DFT results

We ran PBEsol on TiRe2Al (space group Fm-3m) and found that its G is 68 GPa and its Young's modulus (Y) is 186 GPa. We ran r²SCAN, of the electrons alone, at long wavelengths on NaGaTe2 (space group Pmc2_1) and found that its double refraction is 0.342 and its real part of the refractive index is 2.410. We ran r2SCAN on the (021) surface of CaDy2Ta2WN6 (space group Pnma) and found that its specific surface energy is 1.69 J m⁻². We ran r2SCAN on HfReSi (space group P-62m) and found that its magnetic moment per atom is 0.00 Bohr magnetons per atom. When Y2O2Se (space group P-3m1) is calculated with r²SCAN+rVV10, the G is 69 GPa and the Young's modulus (Y) is 174 GPa. When the MgPdSn (102) surface (space group Pnma) is calculated with r2SCAN, the WF is 4.29 eV. We ran r2SCAN on Ba8MnGe (space group P4/nmm) and found that its cell volume per atom is 56.4 Å3/atom. When Zr2CN (space group P6_3/mmc) is calculated with r2SCAN, the density ρ is 6.73 g/cc, the ΔE vs. competing phases is 186 meV per atom, the cohesive energy E_c is 7.29 eV/atom and the density of states at the Fermi level is 0.29 per eV per atom. When ZnSiSe3 (space group Cm) is calculated with r²SCAN+rVV10, the G is 25 GPa and the Young's modulus (Y) is 62 GPa. When Cs3RbPb2Si2 (space group P1) is calculated with HSE06, the computed energy band gap is 1.19 eV. When LiScSb4O8 (space group P-4b2) is calculated with HSE06, the computed minimum vertical gap between the valence and conduction bands is 3.45 eV. When Nb9AuIn (space group I4mm) is calculated with r2SCAN, the magnetic moment per atom is 0.00 Bohr magnetons per atom. We ran r2SCAN on Sm4MgGa6Al6 (space group Im-3m) (remark: 4f moments left out) and found that its magnetic moment per atom is 0.00 Bohr magnetons per atom. When LiBe2GaSe4 (space group Pc) is calculated with r2SCAN, the clamped-ion permittivity ε_∞ computed with the r2SCAN functional is 5.64. When Li2BaSiSe4 (space group I-42m) (temperature: 300, bands: hse06, carriers: holes, doping: 19) is calculated with phonons at Γ and the response to a field (r²SCAN+rVV10), the ε_s (AMSET input) is 8.7 and the effective polar-optical-phonon (POP) energy is 28 meV. When the FeN (11-20) surface (space group P6_3mc) is calculated with r2SCAN, the specific surface energy is 1.70 J m⁻². We ran r2SCAN on Ba4Au3Sn20 (space group R3m) and found that its computed energy band gap is 0.00 eV. When the Fe2Pd (102) surface (space group I4/mmm) is calculated with r2SCAN, the specific surface energy is 1.89 J m⁻². When TaMnCo6 (space group Fm-3m) is calculated with r2SCAN, the cell volume per atom is 11.9 Å3/atom. We ran r2SCAN on MgHg3As16 (space group P-1) and found that its G is 18 GPa and its Young's modulus (Y) is 47 GPa. We ran r2SCAN on ScAl3N4 (space group Amm2) and found that its electronic part of the relative permittivity (ε_el) is 4.92, its lowest zone-center optical phonon frequency is 182 cm-1, its ω_max(Γ) with LO–TO splitting is 852 cm-1 and its average frequency ω_avg of the polar lattice vibrations is 604 cm-1. When MgZn4Se5 (space group P3m1) is calculated with HSE06, the computed energy band gap is 2.45 eV. When SrSc2Se4 (space group P2/m) is calculated with HSE06, the computed minimum vertical gap between the valence and conduction bands is 1.60 eV. We ran r2SCAN on the (021) surface of Ta3Ge (space group Cmcm) and found that its WF is 4.48 eV. We ran r2SCAN on KZr5N6 (space group P-3m1) and found that its cell volume per atom is 13.1 Å3/atom. When K2TaSbO6 (space group P23) is calculated with r2SCAN, the magnetic moment per atom is 0.00 Bohr magnetons per atom. We ran r²SCANh on CsLu4Ga3Hf2O15 (space group P3) (remark: without LO-TO splitting) and found that its ω_max(Γ) is 691 cm-1. We ran HSE06 on SrTeO3 (space group P2_1/c) and found that its magnetic moment per atom is 0.00 Bohr magnetons per atom. When Sr3SnS4 (space group Pm-3m) is calculated with HSE06, the computed minimum vertical gap between the valence and conduction bands is 0.91 eV. We ran r2SCAN on HfP2O7 (space group P2_12_12_1) and found that its total (electronic + ionic) dielectric constant is 7.5. We ran isotropic Eliashberg theory in r²SCAN on Ca4ZnSi7 (space group C2) and found that its superconducting transition temperature from isotropic Eliashberg theory is 0.3 K. When MgZnSiO4 (space group R3) is calculated with r2SCAN, the cell volume per atom is 12.4 Å3/atom.